Simulation summary

Q: What does LAK on r2SCAN geometries give for an O atom (bonded to 2 In and 1 Zn; 3.61 Å from the defect) at interstitial H (charge +1; as a hydroxyl; nearest metals Ga at 2.4 Å, In at 2.5 Å, Ga at 2.5 Å, Zn at 2.6 Å and Ga at 2.9 Å) in amorphous indium gallium zinc oxide with an atomic ratio of In:Ga:Zn = 2:2:1 (remark: such values missed their lab check; a learned potential made the glass)?
A: The quadrupole coupling C_Q of ¹⁷O is 5.77 MHz.

Q: What does r2SCAN give for a P–Ca defect pair (P_N–Ca_Ga) in wurtzite GaN (charge +1, C1 symmetry, local vibrational mode: the 3rd highest of 3, in a phonon gap)?
A: The share of the mode's kinetic energy (on the defect's P) is 0.72, the share of the mode's kinetic energy (on a Ga 2.25 Å from the defect's P) is 0.10, the share of the mode's kinetic energy (on a Ga 2.28 Å from the defect's P) is 0.07, the share of the mode's kinetic energy (on an N 1.82 Å from the defect's P) is 0.03 and the angle of the motion from the c axis (for the defect's P) is 31 degrees.